Calculated properties

N3 Nb1 Ti2 (I4/mmm), vanadium-for-Nb substitution, substitution level 1/5
functional: r²SCAN
N(E) within ~0.4 eV of E_F: 0.437 states/eV per atom

In4AlN2Sb3 (Cm), Te substituting for Sb (next to 4 In), 1 in 9
functional: GGA-PBE
N(E) within ~0.4 eV of E_F: 0.249 states/eV per atom

Mo1 S3 Se1 Ta1 (P3m1), I-for-Se substitution, substitution level 1/4
functional: PBE+D3(BJ)
N(E) within ~0.4 eV of E_F: 0.357 states/eV per atom

orthorhombic dinickel germanide
functional: LDA
N(E) within ~0.4 eV of E_F: 0.497 states/eV per atom

antiperovskite La3AlC, Sb-for-Al substitution, substitution level 1/8
functional: revPBE+D3(BJ)
N(E) within ~0.4 eV of E_F: 0.657 states/eV per atom

Mo1 Se4 Ta1 (P-6m2), neutral Se antisite on the Mo site, 24-atom simulation cell
functional: GGA-PBEsol
N(E) within ~0.4 eV of E_F: 0.536 states/eV per atom

C2 Ge1 Si2 Sn1 (P3m1), neutral missing Ge atom, 24-atom simulation cell
functional: GGA-PBEsol
N(E) within ~0.4 eV of E_F: 0.170 states/eV per atom

Ni3Sn-type ZrNi3, neutral missing Zr atom, 24-atom simulation cell
functional: r²SCAN
N(E) within ~0.4 eV of E_F: 1.091 states/eV per atom